Computed values

PbSnO3 (R-3), at 6 GPa / r²SCAN / relative enthalpy ΔH vs. the Fd$\bar{3}$m polymorph -114.8 meV per atom